Calculated properties

TlKBr2 (R-3m)
functional: r²SCAN
V/N: 36.8 Å³/atom

SrAg2SnS3Se (P1)
functional: PET-OMat-S (machine-learned potential)
V/N: 25.6 Å³/atom

B2 InPd
functional: HSE
V/N: 17.5 Å³/atom

CdMgGe2O4 (Pmm2)
functional: TASK
calculated band gap: 1.11 eV